[HISS] monoclinic HfO2 [P21/c], interstitial Ni, net spin 1 μB at charge -1 and 0 μB at charge -2 (remark: one charge is never the lowest (negative U); this method missed its lab check): transition level above valence band (-1/-2) = 5.92 eV, transition level below conduction band (-1/-2) = 0.65 eV